Calculated properties

1. hexagonal NbP (P6₃/mmc): r2SCAN ΔH_f -1.03 eV/atom
2. orthorhombic Lu₇Pd₂Te₂ (Imm2): r²SCAN+rVV10 ΔH_f -0.89 eV/atom
3. Cr2SeS2 (C2/c): r2SCAN ΔH_f -0.96 eV/atom
4. (H3O)MgF3 (R3): PBEsol ΔH_f -2.13 eV/atom